Task: estimate the optB88-vdW//rev-vdW-DF2 result for RuO$_{2}$* → RuO* + O* on Ru(0001) already carrying 15.7 × 10¹⁴ Si adatoms/cm² (slab area 1.02 × 10⁻¹⁴ cm² per cell) (remark: the same calculation in rev-vdW-DF2 missed its lab check on clean surfaces' barriers; the layer is metastable; the clean surface was searched harder than the layer; no saddle was found on the path).
Answer: energy of the proposed path's top less that on the clean surface, both relative to the gas -1.48 eV